First-principles data

Task: estimate the LDA result for an atomically thin sheet of Sb<sub>2</sub>Se<sub>3</sub>.
Answer: ionization energy 5.24 eV

Q: What does PET-MAD-S 1.6 (machine-learned potential) give for NbTi<sub>2</sub>N<sub>3</sub> (space group No. 139)?
A: The lowest zone-centre optic mode frequency (negative when imaginary) is -35.78 cm-1.